First-principles data

- sulvanite-type Cu₃TaTe₄, electrons as charge carriers: HSE06 + spin-orbit coupling Seebeck coefficient at 900 K (doping 1e+18 per cm³) -734 μV/K, Seebeck coefficient at 900 K (doping 1e+19 per cm³) -536 μV/K, Seebeck coefficient at 900 K (doping 1e+20 per cm³) -339 μV/K, Seebeck coefficient at 900 K (doping 1e+21 per cm³) -147 μV/K
- In2SnSe [I-42d]: r2SCAN+rVV10 rms displacement along one axis at 0 K (In) 0.046 Å, rms displacement along one axis at 0 K (Sn) 0.044 Å, rms displacement along one axis at 0 K (Se) 0.046 Å